HSEsol predicts that hexagonal HfNbGaC (space group #187) has an electronic density of states near the Fermi level (within about 0.2 eV) of 0.234 states/eV per atom.
DFT-PBEsol predicts that LiVOsSn (space group F-43m) has a lowest q = 0 optical phonon frequency ν_opt (minus sign if imaginary) of 181.2 cm-1.
rVV10 predicts that triclinic C₈H₆BrN₃O₂ (space group #2) (under 2 GPa pressure) (remark: without LO-TO splitting) has a maximum zone-center phonon frequency (no LO-TO splitting) of 3116 cm-1.
LAK predicts that LiFeO3 (space group R-3) (remark: doubtful) has a m_e* of 5.04 m_0.
MACE-MPA-0 (machine-learned potential) predicts that tetragonal MnFe₃Al₄ (space group #123) (remark: without LO-TO splitting) has a maximum zone-center phonon frequency (no LO-TO splitting) of 306 cm-1.
MGGAC gives D023 MnPd₃ (space group #139) an electronic density of states near the Fermi level (within about 0.2 eV) of 0.658 states/eV per atom, an electron spin polarization in an energy window around E_F of -36.82 % and a largest local magnetic moment (spin contribution) of 4.242 μB. In the lab, it shows an ordered moment of 4.1 μB (tetragonal, for Mn, 77 K).
MGGAC gives Mg2CdSn3O6 (space group Cm) (+2.25% shear strain between [100] and [010]) (remark: doubtful) a hole effective mass (harmonic mean over directions) of 0.899 m_0.
DFT-r2SCAN predicts that AgNaIn2S4 (space group I-42m) has a m_e* of 0.21 m_0.